[vdW-DF2] Y4Ag3Zn in P4/mmm, (110) surface, 12.6 Å thick film (remark: doubtful: it includes the strain energy of another functional's geometry): E_surf = 0.89 J/m^2
[TM] RbMgSb in P4/nmm, (100) surface, 17.0 Å film (remark: doubtful: it includes the strain energy of another functional's geometry): E_surf = 0.50 J/m^2
[TM] AgBSe2 in I-42d, (110) surface, 6.0 Å thick film (remark: doubtful: it includes the strain energy of another functional's geometry): E_surf = 0.30 J/m^2
[r2SCAN meta-GGA] BaNiSn2 in R-3m, (11-20) surface, 6.5 Å film: E_surf = 0.68 J/m^2
[DFT-LDA] MgZn2Se2Te in Cm, (010) surface, 4.2 Å thick film (remark: doubtful: it includes the strain energy of another functional's geometry): E_surf = 0.41 J/m^2
[r2SCAN meta-GGA] RbBS3 in P2_1/c, (001) surface, 8.4 Å thick film: E_surf = 0.28 J/m^2
[GGA-PBEsol] Ta3Mo in C2/m, (100) surface, 13.8 Å thick film: E_surf = 2.80 J/m^2
[GGA-PBEsol] Y3Sc2 in R-3m, (11-20) surface, 3.4 Å thick film: E_surf = 1.32 J/m^2